Cs4KH5 (R-3m) was studied in DFT (PBEsol) (remark: doubtful), where its electron effective mass m* equals 0.47 m₀.
Within DFT (PBEsol), the (001) face of TiTaSn (I4/mmm) (14.6 Å film) is found to have an electronic density of states near the Fermi level (within about 0.2 eV) of 0.600 states/eV per atom.
Within vdW-DF, the (110) face of CsBaIrH6 (F-43m) (5.8 Å film) is found to have a γ_surf of 0.29 J/m².
The neutral Se vacancy (site 1 of 7) in ordered W0.5Mo0.5S0.25Se1.75 (P3m1) (36-atom cell, from the pure elements) was studied in rev-vdW-DF2, where its defect formation enthalpy ΔHf equals 2.97 eV.